formula & system & method & remark & defect charge stable across the Si bandgap [e] \\
\hline
O dangling bond (backed by one Si) with added H near the interface of SiO2 on Si(001) & in the amorphous SiO2, 4.0 Å away from interface 1 & HSE & one site in one model; shallow levels aren't counted; a lower structure may be missing & 0.00 \\